Computed values

amorphous In-Ga-O with In:Ga = 3:1, O atom (bonded to 3 In and 1 Ga at 2.04 to 2.27 Å), defect-free, melt-quenched sample 5; HSE06 on r2SCAN geometries (remark: such values missed their lab check; a learned potential made the glass; the sign means little, as η is near 1); quadrupole coupling C_Q of ¹⁷O: -2.19 MHz
Pd substituting for one Al atom in the outermost atomic layer of Al-terminated θ-CuAl₂(001), structural relaxation displaces palladium from the site; BEEF-vdW on rescaled rev-vdW-DF2 geometries (remark: the same calculation in rev-vdW-DF2 missed its lab check on pure metals); substitution energy (Pd taken from solid Pd, Al returned to solid Al): -0.86 eV; segregation energy (from the like site 4.7 Å deep, negative if this site is favored): -0.06 eV
hydroxylated m-HfO₂(1̄11) slab with 2.3 singly coordinated and 2.3 bridge-bonded OH groups per nm² of surface, surface Hf atom (bonded to 6 O, and to O of the adsorbate; 1.5 Å below the adsorbate-free surface's top heavy atom) beside the adsorbed product of the step O-HfBr3* + H2O → O-HfBr2(OH)* + HBr (earlier: HfBr4 binds at O-H and loses Br as HBr), adsorbate coverage of 0.76 per nm²; HSE06 ΔSCF on r2SCAN+rVV10 geometries (remark: its lab check passed, but had no case like this; the product may have lower forms; less sure for a transition metal in a compound); core-level Hf 4f7/2 binding-energy shift (relative to the substrate's own line): 0.18 eV
a-InGaZnO₄ at a low density of 5.53 g/cm³, O atom (neighbours Ga at 1.85 Å (which has 5 O), Ga at 1.87 Å (4 O), In at 2.19 Å (5 O)), undefected host, quenched structure no. 5, broadening width 1 eV, energies corrected to reproduce the experimental peak in ZnO; r2SCAN with half a core hole (remark: such values missed their lab check; a learned potential made the glass); onset of the O K-edge absorption (where the cross-section reaches 0.25 Mb): 532.03 eV; centroid of the O K-edge absorption (over 528 to 548 eV): 539.29 eV; peak energy of the O K-edge absorption (1st of 4 peaks): 534.3 eV; peak energy of the O K-edge absorption (2nd of 4 peaks): 537.3 eV; peak energy of the O K-edge absorption (3rd of 4 peaks): 541.9 eV; peak energy of the O K-edge absorption (4th of 4 peaks): 544.4 eV
reaction Ir(acac)(CO)2* → Ir(CH3C(O)CHC(CH2)O)(CO)2* + H* on Ir(100), acac: acetylacetonate; optB88-vdW//rev-vdW-DF2 (remark: the same calculation in rev-vdW-DF2 missed its lab check; it probably has a faster way to split); activation barrier from the adsorbed reactant: 0.68 eV; energy of the transition state relative to the gas-phase reactant: -2.69 eV
bare, unpassivated (101̄0) AlN, N atom (in C2H6N; bonded to H and 2 C, and to Al of the surface) of reacted Sn(NMe2)4 (split into C4H12N2Sn (on Al and N), C2H6N (on Al and N) and C2H6N (on Al)), adsorbate coverage of 0.59 per nm²; HSE06 ΔSCF on r2SCAN+rVV10 geometries (remark: its lab check passed, but had no case like this; other products may be lower); core-level N 1s binding energy (from the vacuum level of the adsorbate-free surface, calibrated to one measured line): 405.36 eV; core-level N 1s binding-energy shift (relative to the substrate's own line): 4.24 eV
Si(100)-(2×1), with one Br on each dimer atom, one impact of a neutral 75 eV Ar atom, incident along the normal, aimed at a point 0.1 Å from the highest atom, which is Br, on a line that passes 0.10 Å from Br 2.1 Å above the top and 0.70 Å from Si at the top, slab at 0 K, at the moment of the greatest force on the projectile; RPBE on r2SCAN geometries (remark: not checked against measurements; one trajectory, not a mean); potential energy (relative to the slab at rest and the projectile far away): 52.28 eV
α-cristobalite SiO₂(101) slab bearing 4.9 single silanols (≡Si-OH) per square nanometer of surface, band of the O-H stretch of weakly hydrogen-bonded OH bonded to Si (the lower in wavenumber of 2 such; one mode per cell) at the reacting site after the step O-H* + BCl3 → O-BCl2* + HCl, 1.6 nm² per periodic cell; GGA-PBEsol (remark: not checked against measurements; the product may have lower forms); infrared intensity (per cell, field normal to the surface): 160 km/mol